{"compound": "hexagonal lanthanum oxide", "system": "manganese on the lanthanum site, charge +1, spin 3/2, about Cs symmetry, nucleus: La with 7 O at 2.36 to 2.70 Å, 3.95 Å from the atom with the most spin, mean of 2 alike", "method": "HSE06", "remark": "hardly checked against measurements for such a metal; this charge is never the stable one; the isotropic part lacks core polarization", "¹³⁹La Fermi contact hyperfine coupling [MHz]": -0.53, "lanthanum-139 axial hyperfine parameter b (with A∥ = a + 2b) [MHz]": -0.45}
{"compound": "zinc blende Al0.67Sc0.33N with Ca on 8.33% of the cation sites and Hf on 8.33% of the cation sites", "system": "stress-free, one quasi-random Al24Sc16Hf4Ca4N48 cell", "method": "LDA", "remark": "not checked against measurements", "relative energy with respect to the wurtzite phase [meV per formula unit]": 143.1}
{"compound": "OH-terminated amorphous Al2O3 (7.2 OH nm⁻²)", "system": "C atom (in C12H33N4Zr; bonded to 3 H and C; C-C 1.52 Å; one of 3 alike) of reacted Zr(NEtMe)4 (turned into C12H33N4Zr (with H from the slab, on O)), coverage 0.45 per nm²", "method": "r²SCAN ΔSCF on r²SCAN+rVV10 geometries", "remark": "not checked against measurements; one small patch, and a learned potential made the glass; the surface is metastable, as it has a lower form; other products may be lower", "C 1s chemical shift with respect to C bonded to 3 H and C in TEMAZ vapor [eV]": 0.17, "initial-state part of the C 1s shift (relative to C bonded to 3 H and C in gaseous Zr(NEtMe)4) [eV]": 0.65, "final-state (screening) part of the C 1s shift (relative to C bonded to 3 H and C in gaseous Zr(NEtMe)4) [eV]": -0.48}
{"compound": "reaction Ru(EtCp)(dmpd)* → Ru(dmpd)* + (EtCp)* on Ru(10-15) precovered with 5.9 NH per nm²", "system": "1.69 nm² cell, dmpd: 2,4-dimethylpentadienyl", "method": "harmonic transition-state theory on rev-vdW-DF2", "remark": "this method missed its lab check on clean surfaces' barriers; the barrier may be far too high, as the path may not begin at the reactant's lowest pose; the saddle has no imaginary mode on a rigid slab; the layer rearranges into a higher form than its reference, and a lower one may exist; the search may have missed a lower arrangement of the layer; may be too fast, as any rise to the separated fragments isn't counted", "log10 of the reactive sticking probability at 300 °C, assuming no blocking by the layer": 0.0}
{"compound": "m-hafnium oxide", "system": "lutetium–yttrium defect pair (Lu_Hf–Y_Hf), charge -1, spin 1/2, about C1 symmetry, nucleus: Lu with 7 O at 2.16 to 2.29 Å, part of the defect, 2.24 Å from the atom with the most spin", "method": "PBEsol on HSE06 geometries", "remark": "this charge is never the stable one; the isotropic part lacks core polarization", "isotropic ¹⁷⁵Lu hyperfine coupling a [MHz]": -20.0, "anisotropic ¹⁷⁵Lu hyperfine constant b (A∥ = a + 2b) [MHz]": 1.27}
{"compound": "a-In-Ga-Zn-O (In:Ga:Zn = 2:1:3) containing an H_i defect", "system": "162-atom sample no. 1, Fermi level at the conduction band minimum, against ½H2", "method": "HSE06", "remark": "a learned potential made the glass; the activation energy is too high, to judge by measurements", "formation plus migration energy for long-range diffusion, from the lowest-energy site, charge state +1 [eV]": -0.05}
{"compound": "N2O on CH2CHCH2-precovered Ir(111) (2.9 CH2CHCH2/nm²)", "system": "1.03 nm² cell", "method": "r²SCAN+rVV10//rev-vdW-DF2", "remark": "the same calculation in rev-vdW-DF2 missed its lab check on clean surfaces", "chemisorption or physisorption energy (negative if bound) [eV]": -1.23, "shift in adsorption energy vs. the clean surface (positive if weaker) [eV]": -0.48}
{"compound": "InGaZnO4 in the amorphous state", "system": "O atom (bonded to 1 In, 1 Ga and 1 Zn; to 1 In, 1 Ga and 2 Zn without the defect; 2.33 Å from the defect) at an O vacancy with one H 2.3 Å away (charge -1; as H on metal; the missing O was bonded to 3 In and 1 Ga; the metals nearest to the vacant site are In at 1.9 Å, In at 1.9 Å, Ga at 2.1 Å, In at 2.6 Å and Ga at 3.6 Å)", "method": "r²SCAN", "remark": "such values missed their lab check; a learned potential made the glass; it may ionize in a larger cell; metals trap two of the electrons, and in HSE06 such forms are almost never as stable as charge +1", "electric quadrupole coupling constant C_Q of the O-17 nucleus [MHz]": 4.40, "EFG asymmetry parameter η": 0.41}
{"compound": "wurtzite AlN", "space_group": "P63mc", "system": "Be on Al's site next to Si on Al's site, charge +1, Cs symmetry, atom: the defect's Be, with 3 N as neighbours", "method": "r²SCAN", "largest eigenvalue of the on-site force-constant matrix (all other atoms held fixed) [eV/Å²]": 14.8, "on-site force constant along the intermediate principal axis (all other atoms fixed) [eV/Å²]": 11.6, "on-site IFC (softest axis, other atoms fixed) [eV/Å²]": 6.89}
{"compound": "film of HfO2 on SiO2-covered Si(110)", "system": "O atom (bonded to 4 Hf at 2.11 to 2.35 Å; 2.1 Å from the defect's centre; 1.6 Å into the amorphous HfO2 from the SiO2/HfO2 interface nearest the channel's upper face) at an O vacancy (charge 0; 3.5 Å into the amorphous HfO2 from the SiO2/HfO2 interface nearest the channel's upper face) in a stack", "method": "PBEsol ΔSCF on HSE06 geometries", "remark": "atoms' shifts narrowly missed their lab check; one small model of the interface", "O 1s chemical shift relative to the same atom in the absence of the defect [eV]": 0.08, "O 1s binding-energy shift excluding final-state screening, vs. the same atom with no defect [eV]": 0.32, "final-state term of ΔEB(O 1s) relative to the same atom in the defect-free model [eV]": -0.24}
{"compound": "AlN with dual cation substitution by Be (16.7%) and Si (16.7%) in the layered-hexagonal (h-BN-type) phase, layers held planar", "system": "stress-free, one quasi-random Al32Be8Si8N48 cell", "method": "r²SCAN+rVV10", "CN_eff(N)": 4.2, "mean bond length of nitrogen atoms [Å]": 1.876}
{"compound": "OH⁻ attack on a ScCl2(H2O)-NHSc(OH)2(H2O) cluster representing ScN with Sc–N bond rupture in aqueous medium", "system": "3 further explicit waters, etchant at 1 mol/L, hydrolysis", "method": "r²SCAN-D4/SMD//B3LYP-D4", "remark": "this method missed its lab check; includes the metal's uptake of water; the metal may hold too few waters; forms with a further bridge, which can be much lower, were left out", "G(reactant complex) − G(separated reactants) at 25 °C [kJ mol⁻¹]": -119.9, "free-energy level of the transition state relative to the separated reactants, Sc-N bond scission with H transfer, 25 °C [kJ mol⁻¹]": -75.4, "ΔG of the product complex vs. separated reactants (25 °C) [kJ mol⁻¹]": -178.3}
{"compound": "non-crystalline In–Ga–Zn oxide with [In]:[Ga]:[Zn] = 5:1:6", "system": "Zn atom (with a share of the trapped electrons; neighbours O at 1.93, 2.02 and 2.14 Å; nearest metal Zn at 2.36 Å; 4.3 Å from the defect) at interstitial H (charge -1; as a hydroxyl; nearest metals Zn at 2.3 Å, In at 2.5 Å, Ga at 2.8 Å, In at 3.0 Å and Zn at 3.2 Å)", "method": "HSE06 ΔSCF on r²SCAN geometries", "remark": "not checked against measurements; a learned potential made the glass; it may ionize in a larger cell; metals trap two of the electrons, and in HSE06 such forms are almost never as stable as charge +1; includes a lasting rearrangement of the glass; without the cell's charged background, about 0.2 eV higher per unit of positive charge", "Zn 2p core-level binding energy shift relative to the Zn average in the defect-free film [eV]": -0.30}
{"compound": "baddeleyite (zirconia)", "system": "iridium on the zirconium site, charge 0, spin 1/2, about C1 symmetry, nucleus: Ir with 6 O at 1.94 to 2.12 Å, part of the defect and with the most spin", "method": "HSE06", "remark": "transition-metal guests' couplings missed their lab check; the orbital term is left out, and may be large; the isotropic part lacks core polarization; in a test radical the isotropic part was over 25% off the all-electron value", "anisotropic ¹⁹³Ir hyperfine constant b (A∥ = a + 2b) [MHz]": -22.0}
{"compound": "α-gallium nitride", "system": "lithium–oxygen defect pair (Li_Ga–O_N), charge 0, spin 1/2, about Cs symmetry, nucleus: N with 4 Ga at 1.95 to 1.96 Å, 2.99 Å from the atom with the most spin, mean of 2 alike", "method": "r²SCAN on HSE06 geometries", "¹⁴N NQCC [MHz]": 0.26, "integrated spin magnetization in the atom's Voronoi volume [electrons]": 0.050}
{"compound": "chlorine-passivated Si0.5Ge0.5(100)-2×1 surface (one Cl on each dimer atom)", "system": "intact adsorbed NH3, coverage 0.82 per nm²", "method": "r²SCAN on r²SCAN+rVV10 geometries", "remark": "one random arrangement of the alloy", "vacuum-level shift upon adsorption (vs. the adsorbate-free surface) [eV]": -0.34}